crystal & functional & specific resistance [fΩ m²] \\
\hline
Σ3(111) GB in pure Mo & LDA (SIESTA, unrelaxed, basis: double-ζ polarised, mesh ang: 28, transmission mesh ang: 130) & 0.758 \\